Simulation summary

At the ωB97M-V//r2SCAN+rVV10 level, atomic N adsorbed on chlorinated monoclinic HfO2(-111), with 2.3 terminal Cl and 6.9 bridging Cl per nm² (θ = 0.76 nm⁻²) (remark: not checked against measurements; at best metastable, as a reacted form is lower in r2SCAN+rVV10) shows an E$_{ads}$ (negative for stable adsorption) of -0.69 eV and a binding energy relative to ½ N$_{2}$ (negative = more stable than ½ N$_{2}$) of 4.32 eV.

According to r2SCAN on HSE06 geometries, C-site B (BC) in 3C-SiC in F$\bar{4}$3m (3C polytype, charge 0, spin 1/2, about C1 symmetry, nucleus: Si with 3 C at 1.88 to 1.91 Å and 1 B at 1.93 Å, 1.93 Å from the atom with the most spin) has an atomic spin population (Voronoi partitioning) of 0.013 electrons.

According to transition-state theory on PBE0-D3(BJ)//ωB97M-V, the gas-phase reaction SnCl2 + H2O → SnCl(OH) + HCl (remark: not checked against measurements; the saddle lies below the separated products; the barrier from the reactants' complex may be much higher) has a log10(k$_{obs}$/s⁻¹) under pseudo-first-order conditions, 100 Pa co-reactant, 200 °C of -0.1, a log10(k$_{obs}$/s⁻¹) under pseudo-first-order conditions, 100 Pa co-reactant, 300 °C of 0.4 and a log10(k$_{obs}$/s⁻¹) under pseudo-first-order conditions, 100 Pa co-reactant, 400 °C of 0.8.

According to HSE06-D3(BJ)//r2SCAN+rVV10, the etch step (*O)3Si(CH3) + HF(g) + H2O(g) → (*O)2SiF(CH3) + *OH + H2O(g) (HF breaking the Si-O back bond, with H2O as the proton's relay) on single-silanol-terminated (101) surface of α-cristobalite SiO$_{2}$ with a hydroxyl density of 4.9 nm⁻² (A$_{cell}$ = 1.63 nm²) (remark: not checked against measurements) has an energy of co-adsorption of both molecules prior to reaction (exothermic negative) of -1.33 eV, an overall reaction energy (isolated reactants to isolated products) of 0.66 eV, a ΔE$_{r}$ for the most favorable site identified (isolated reactants → isolated products) of -0.34 eV and an energy change on forming the adsorbed products from the separated reactants of 0.29 eV.

At the PBE0-D4//rev-vdW-DF2 level, the sublimation Al2(C5H9O2)2(C4H9)4(s) → Al2(C5H9O2)2(C4H9)4(g) (C5H9O2 has SMILES [O-]CC1CCCO1, C4H9 has SMILES [CH2-]C(C)C) (crystalline molecular solid, P$\bar{1}$ symmetry, primitive-cell Z = 1) (remark: the same calculation in rev-vdW-DF2 missed its lab check on differences between like compounds) shows a ΔE$_{sub}$ (static, no vibrations) of 148.4 kJ mol⁻¹, a sublimation enthalpy at 298 K, estimated as the static lattice energy magnitude minus 2RT of 143.4 kJ mol⁻¹ and a ΔE$_{disp}$ (D4 part of the static sublimation energy) of 163.0 kJ mol⁻¹.

According to r²SCAN, Hf-site Sb (SbHf) in tetragonal HfSiO$_{4}$ in I4$_{1}$/amd (charge -1, atom: Sb with 8 O at 2.24 to 2.42 Å, part of the defect) has a ground-state q$_{Bader}$(Sb) of 2.18 e.

According to r2SCAN+rVV10, the reaction Ge2H6(g) → Ge2H5* + H* (dissociative adsorption) at two top atoms that surface each other across a trough (bare Si and bare Si) on H/Si(110) surface, H-covered everywhere but the reaction site (in-plane supercell area 1.25 nm²) has a zero-point energy correction to the activation energy from the adsorbed state of -0.02 eV, a zero-point correction to E$_{TS}$, with the separated reactants as the zero of energy of -0.01 eV, a ΔE$_{ZPE}$ of adsorption, prior to reaction of 0.02 eV and a ZPE correction to the reaction energy, separated reactants → product of 0.05 eV.

At the r2SCAN+rVV10 level, an individual ruthenium atom adsorbed on the (110) surface of tungsten under an equibiaxial compressive strain of 3% (remark: this method missed its lab check on metal adatoms) shows an adatom binding energy relative to the free atom (negative = bound) of -6.591 eV.

At the r2SCAN+rVV10 level, a full inhibitor layer of chlorotrimethylsilane (bound by SiMe3Cl → SiC3H9* + Cl*) on bare Mo(110) surface (1.54 nm² slab cell, inhibitor loading 2.0 molecules/nm²) (remark: its electronic state is in doubt) shows a vacuum level relative to the Fermi level, E$_{vac}$ − E$_{F}$ of 3.57 eV.

At the r2SCAN+rVV10 level, the reaction NH2(surface) + HBr(g) → Br(surface) + NH3(g) on AlN(0001), with NH2 on three in four of the top Al atoms and NH3 on the rest, after replacing 6.0 NH2 per nm² by Br (1.00 nm² cell) (remark: not checked against measurements; a rebuilt layer, which a real surface needn't reach; the polar slab has an unscreened field) shows a mean reaction energy between zero coverage and this coverage of -0.66 eV and an interval-averaged reaction energy (coverage from 3.0/nm² to the current coverage) of -0.45 eV.

According to GGA-PBEsol, a 5-atom Sn cluster on the bare (001) surface of tetragonal, β-Mo$_{2}$N-type W$_{2}$N (best structure from the search, no reaction with the substrate) (remark: the same calculation in r2SCAN+rVV10 missed its lab check; the surface is metastable, as it has a lower form; the flat form isn't level) has a binding energy per atom relative to isolated adatoms (positive = bound) of -0.26 eV, an E_(N−1) + E$_{1}$ − E$_{N}$ (adsorbed clusters and isolated adatom) of -0.18 eV and a fragmentation energy into adsorbed clusters of 3 and 2 atoms of 0.71 eV.

According to ωB97M-V//r2SCAN+rVV10, AlCl3 adsorbed on a free monolayer of WS2 (coverage 0.72 per nm², intact) (remark: not checked against measurements) has a binding energy relative to ½ Al$_{2}$Cl$_{6}$ (negative = more stable than ½ Al$_{2}$Cl$_{6}$) of -0.09 eV.

According to ωB97M-V//ωB97X-D3(BJ), gaseous WF5(NEt2) (name: (diethylamido)pentafluorotungsten) (remark: not checked against measurements; the ion is at best metastable) has an adiabatic IP of 8.99 eV.

At the rev-vdW-DF2 level, Ru(tmm)(CO) adsorbed on Ru(10-15) (tmm: trimethylenemethane) shows a Bader net charge Q$_{ads}$ of -0.54 e, a ΔΦ$_{ads}$ at an area of 1.35 nm² per adsorbate of -0.11 eV and a maximum harmonic vibrational wavenumber of the adsorbate of 3062 1/cm.

According to HISS, the O-site N dopant in amorphous InGaZnO (In/Ga/Zn = 2/1/2) (first shell of the O site before the defect is introduced: Ga at 1.82 Å, In at 2.17, 2.27 and 2.31 Å) (remark: a learned potential made the glass; not checked against measurements, and a related check on crystals missed; one site in one model) has a trap depth E$_{c}$ − E$_{t}$ (-/+) of 1.56 eV and a trap level E$_{t}$ − E$_{v}$ (-/+) of 1.67 eV.

At the HSE level, the O-site N dopant in amorphous InGaZnO (In/Ga/Zn = 5/1/6) (at an O site with original In–O bond lengths of 2.14, 2.20 and 2.21 Å) (remark: a learned potential made the glass; not checked against measurements, and a related check on crystals missed; one site in one model) shows a trap level E$_{t}$ − E$_{v}$ (-/+) of 1.97 eV.

According to DFT-LDA, BaSnO$_{3}$ crystallized in a perovskite lattice (film orientation: (110), biaxial strain: 0%, SG: C2/m, axes: pseudocubic, a ≤ b) (remark: the same calculation in PBEsol on the r2SCAN+rVV10 structure missed its lab check; its symmetry isn't settled) has an ε$_{∞}$,aa of 4.78, a b-axis optical permittivity of 4.78 and an ε$_{∞}$ (E ∥ c) of 4.78.

According to r2SCAN+rVV10 on r2SCAN geometries, an additional cobalt atom in the amorphous Al$_{2}$O$_{3}$ matrix (+1 charge state, Fermi level at the middle of the gap, averaged over supercells using the most stable site in each) (remark: not checked against measurements; a learned potential made the glass) has a dissolution energy relative to bulk Co of 1.45 eV and a solution energy relative to an isolated Co atom of -3.45 eV.

According to harmonic transition-state theory on rev-vdW-DF2, the elementary step Si$_{2}$Cl$_{6}$* + * → SiCl$_{2}$SiCl$_{3}$* + Cl* on Mo$_{3}$Si(110) with Si termination (remark: this method missed its lab check on barriers; DFT didn't follow the whole path) has a log10 k$_{fwd}$ (s⁻¹) at 200 °C of 11.9, a log10 k$_{fwd}$ (s⁻¹) at 300 °C of 12.0, a log10 k$_{fwd}$ (s⁻¹) at 400 °C of 12.0, a log10 k$_{b}$ (s⁻¹ per site, unit coverages) at 300 °C of -0.1 and a log10 of the fraction of gas-phase collisions with the surface that lead to reaction at 300 °C of -0.3.

At the r2SCAN+rVV10 + harmonic transition-state theory on rescaled rev-vdW-DF2 geometries and vibrations level, inward diffusion of H at the ferromagnetic Co(0001) surface (2.1 H/nm², most stable surface site → most stable subsurface site within the top 2.15 Å, no tunneling correction) shows a log10 of the rate coefficient in 1/s at 200 °C of 1.2, a log10 of the rate coefficient in 1/s at 300 °C of 3.3 and a log10 of the rate coefficient in 1/s at 400 °C of 4.7.

At the RPBE//rev-vdW-DF2 level, the reaction CpH* → (Cp)* + H* on Al-terminated γ-TiAl(110) (remark: the reactant is unbound in this method, so this means little) shows an intrinsic activation energy of the surface step, from the adsorbed reactant of 0.74 eV.

According to GGA-PBEsol, Ta at the Σ5 (001) twist grain boundary in fcc Rh (one solute atom per 0.72 nm²) (remark: the same calculation in r2SCAN missed its lab check) has a solute segregation energy to the lowest-energy site from a substitutional site in bulk Rh (negative if bound) of -0.19 eV.

According to ωB97M-V//r2SCAN+rVV10, the reaction Pb* + 2 F* + Sn(acac)2(g) → Pb vacancy + PbF(acac)(g) + SnF(acac)(g) at a top Pb atom (originally bonded to 7 F) on PbF$_{2}$ (β polymorph), (111) surface (1.35 nm² slab cell) (remark: r2SCAN+rVV10 missed its lab check on which materials etch; the vacancy's form may be peculiar to r2SCAN+rVV10) has a net reaction energy per atom removed of 2.33 eV.

According to r²SCAN, an O atom (bonded to 2 In and 2 Zn at 2.09 to 2.28 Å) in a-InGaZnO$_{4}$ (low density, 5.24 g/cc) (sample 7, generated by quenching, no defect introduced) (remark: such values missed their lab check; a learned potential made the glass) has a ¹⁷O quadrupolar coupling constant C_Q of -2.28 MHz and an EFG asymmetry parameter η of 0.51.